When a bilayer of α-In2Se3-type Al2Se3 (fourfold side down) in AbBcA AbBcA stacking (stacking sequence read from the bottom up, capital letters denote anions) is calculated with DFT (LDA) (remark: not checked against measurements; rough, as the gap is nearly or fully closed), the energy relative to AbBcA BcCaB stacking is 58.55 meV per unit cell, the interlayer spacing between the facing atomic planes is 3.853 Å and the electrostatic potential step (vacuum above minus below) is -3244.8 mV.